First-principles data

compound; space group; case; method; remark; result
α-quartz SiO2; P3221; vacancy of O next to a vacancy of Si, charge +1, spin 1/2, about C1 symmetry, nucleus: O with 2 Si at 1.58 to 1.62 Å, 2.39 Å from the atom with the most spin; HSE06; this charge is never the stable one; net p spin on the atom (in its PAW sphere) 0.035 electrons
antipolar orthorhombic (Pbca) ZrO2 with Te on 3.12% of the cation sites; -; stress-free, one quasi-random Zr31TeO64 cell; PBEsol; not checked against measurements; energy relative to the polar Pca21 phase -8.2 meV per formula unit
gas-phase reaction e + CuO → O⁺ + Cu + 2e; -; -; PBE0-D3(BJ)//ωB97X-D3(BJ); not checked against measurements; thermochemical threshold energy at 0 K 16.53 eV
•N≡Si2Ga center near the Si₃N₄ interface with polar Al₀.₂₅Ga₀.₇₅N surfaces; -; 1.4 Å into the amorphous Si3N4 from interface 1, the metal face, (0001), of Al0.25Ga0.75N against Si3N4, total charge 0, reaction: N• + H2 → N-H + H; r2SCAN + harmonic transition-state theory; "one path at one site in one model; only H's modes are counted, with one too many at the saddle; no tunnelling; not checked against measurements"; "kinetic isotope effect on the forward rate, hydrogen over deuterium (at 125 °C) 1.4; kinetic isotope effect on the forward rate, hydrogen over deuterium (at 400 °C) 1.3; kinetic isotope effect on the reverse rate, hydrogen over deuterium (at 125 °C) 1.0; kinetic isotope effect on the reverse rate, hydrogen over deuterium (at 400 °C) 1.0"